Computed values

At the PBEsol level, As substituting for Sn in SnGe2 [I41/amd] (1 in 10) shows a substitutional energy of 0.27 eV. According to r2SCAN, a neutral Bi vacancy (site 1 of 3) in Y4SbBi3 [P2/c] (32-atom cell) has an average outward movement of the atoms coordinating the defect site of 0.032 angstrom and a max. displacement of host atoms of 0.039 angstrom. At the r2SCAN level, a (100) slab of orthorhombic Li3ClI2 [Imm2] (6.4 Å film) shows a surface energy γ of 0.17 J/m^2. At the HSE06 level, a (110) slab of monoclinic Sr3In4Ge2 [C2/m] (17.2 Å film) shows an average DOS within approximately ±0.2 eV of the Fermi level of 0.134 states/eV per atom. According to LDA, triclinic Ga10AlInSb8As4 [P1] (remark: doubtful: it includes the strain energy of another functional's geometry) has a mixing energy relative to Ga5AlSb4As2 and Ga5InSb4As2 in the Cm structure of -0.266 meV/atom. According to SCAN+rVV10, a neutral N interstitial in CoAl2 [P4/mmm] (24-atom cell, Al-rich) (remark: doubtful: it includes the strain energy of another functional's geometry) has a formation enthalpy of -0.53 eV. According to HSE06, C substituting for B (9-fold site) in V2MoB4 [Immm] (1 in 20) has an average DOS within approximately ±0.4 eV of the Fermi level of 0.309 states/eV per atom. At the r2SCAN+rVV10 level, a (100) slab of tetragonal InGaAl2P4 [I-42m] (5.6 Å film) shows an IP of 5.55 eV. At the r2SCAN level, a neutral B monovacancy in rhombohedral NaSr3Be3B3O9F4 [R3m] (46-atom cell, from the pure elements) (remark: doubtful: the run may have ended in a false, metastable or unconverged electronic or spin state) shows a formation enthalpy of 11.08 eV. According to PBEsol, a neutral Ge-on-Sn antisite (4-fold site) in Sn3Ge2SiN8 [Cm] (28-atom cell, from the pure elements) has a formation enthalpy of -0.24 eV. At the PBEsol level, a (010) slab of bowieite (Rh2S3) (8.9 Å film) shows a surface energy γ of 1.30 J/m^2. According to HSE06, La6RhSn2 [P-62m] (remark: doubtful: it includes the strain energy of another functional's geometry) has a formation enthalpy of -0.69 eV per atom. According to mBEEF, As substituting for Te (next to 2 Mn and 1 Ti) in a sheet of Ti2MnTe6 (1 in 18) (remark: doubtful) has a WF of 5.17 eV. According to r2SCAN, the (100) surface of Ca2SnO4 [Pbam] (14.3 Å film) has a computed smallest direct gap of 2.264 eV. Experimentally, bulk Ca2SnO4 (Pbam) has a band gap of 5.05 eV. At the OFR2 level, a (100) slab of tetragonal TaCo2Ni [I-4m2] (9.0 Å film) shows a magnetic moment of 0.44 μ_B/atom. According to HISS, a (110) slab of tetragonal Ag4Al [I4/m] (13.5 Å film) has an average DOS within approximately ±0.2 eV of the Fermi level of 0.254 states/eV per atom. According to HSE06, Ba2SrMg [P4/mmm] has a computed E_gap of 0.00 eV. According to MACE-MPA-0 (machine-learned potential), monoclinic Ni5Cu6 [C2/m] has a B_0 of 154 GPa. At the r2SCAN level, Li at the Zn position (5-fold site) in tetragonal Ca2Pt4Zn3Sn [P-4m2] (1 in 12) shows a lattice parameter along the a axis of 4.245 angstrom, a c-axis lattice parameter of 10.69 angstrom, an average distance from the dopant site to its 5 nearest neighbors of 2.481 angstrom and a relative change in volume per atom of -0.146 %. At the HISS level, hexagonal CaY2Cu6 [P6/mmm] shows a computed E_gap of 0.00 eV. At the PBEsol level, orthorhombic Ag3AuIn8 [Ibam] shows a computed E_gap of 0.00 eV. According to r2SCAN, Cd at the Sc position in tetragonal MgScNO [P4/mmm] (1 in 8) has a lattice parameter along the a axis of 3.115 angstrom, a c-axis lattice parameter of 4.421 angstrom, an average distance from the dopant site to its 6 nearest neighbors of 2.290 angstrom and a relative change in volume per atom of 1.119 %. At the PBEsol level, monoclinic Pt2BiSbSe2 [Pm] (remark: doubtful: the average over energy may be far from the value at the Fermi level itself, and can even change the other way) shows an average DOS within approximately ±0.4 eV of the Fermi level of 0.442 states/eV per atom. According to PBEsol, tetragonal K2CdSnS4 [I-4] has a frequency of the lowest Γ-point optical mode (negative values denote imaginary frequencies) of 53.93 cm^-1.